First-principles data

LiCoInF6 in P4_2nm, No. 102; r2SCAN+U shifted to the HSE06 gap; refractive index in the long-wavelength limit 1.50; ε_inf 2.26; optical constant n at 589 nm 1.51; optical anisotropy Δn in the long-wavelength limit 0.028; optical birefringence at 589 nm 0.029; Abbe no. 68
Na2Mg3F8 in C2/m, No. 12; r2SCAN shifted to the HSE06 gap; refractive index in the long-wavelength limit 1.33; ε_inf 1.77; optical constant n at 589 nm 1.33; optical anisotropy Δn in the long-wavelength limit 0.008; optical birefringence at 589 nm 0.008; Abbe no. 120